First-principles data

Within HSEsol, the (101) surface of Zr5AlPb2 (#140) (film 9.9 angstroms in thickness) is found to have a calculated E_gap of 0.00 eV.

Within DFT-HSE06, a thin film exposing the (100) face of Rb2AuCuTe2 (around 8 Å in thickness, indices relative to the ordered structure's axes, outermost Rb exchanged for K) is found to have a calculated E_gap of 2.17 eV.

W4Mo5 (#139) was studied in DFT-PBEsol, where its calculated E_gap equals 0.00 eV.

Within HSEsol, the (10-10) surface of Hf3RhPd2Al3 (#189) (film 12.4 angstroms in thickness) is found to have a calculated E_gap of 0.00 eV.

Within DFT-HSE06, the (110) surface of Mg4Rh5Ge (#123) (film 6.5 angstroms in thickness) is found to have a calculated E_gap of 0.00 eV.

Within DFT-HSE06, the (110) surface of MgPd2Ga (#225) (film 8.7 angstroms in thickness) is found to have a calculated E_gap of 0.00 eV.

Within DFT-HSE06, the (100) surface of m-HfO2 (film 5.0 angstroms in thickness) is found to have a calculated E_gap of 5.22 eV. When bulk HfO2 (monoclinic, P21/c) is measured, the band gap is 6.0 eV (approximate).

A thin film exposing the (110) face of PbZrF6 (thickness ~9 Å, Cl replacing the outermost F atoms) was studied in DFT-HSE06, where its calculated E_gap equals 5.46 eV.